Calculated properties

[vdW-DF2] C2H5SH* on an otherwise adsorbate-free Re(0001) facet, molecular adsorbate, areal density 0.95 nm⁻² (remark: at best metastable, as a reacted form is lower in r2SCAN+rVV10): minimum S-Re distance between adsorbate S and surface Re = 2.51 angstrom